{"compound": "Sb on Cu's site in amorphous Cu50Ta50", "system": "mean over sites", "method": "RPBE on r²SCAN geometries", "remark": "not checked against measurements; a learned potential made the glass; only 1 site gave a value; sites were chosen for an easy hop of the host's atom", "energy gained on bringing a Cu vacancy from far away to a neighbouring site [eV]": 0.15, "energy barrier for hopping into an adjacent Cu vacancy [eV]": 1.04}